Calculated properties

PBEsol ΔSCF on r2SCAN+rVV10 geometries predicts that a surface Al atom (bonded to 3 O, and to Cl of the adsorbate; 0.2 Å above the adsorbate-free surface's top heavy atom) beside intact adsorbed Cl2 on Al2O3(0001) (α phase, clean surface) (coverage 0.73 per nm²) (remark: its lab check passed, but had no case like this; its calibration, in a metal, may not carry over; at best metastable, as a reacted form is lower) has a BE(Al 2p3/2) relative to E_vac of the surface prior to adsorption (single-line experimental calibration) of 78.76 eV.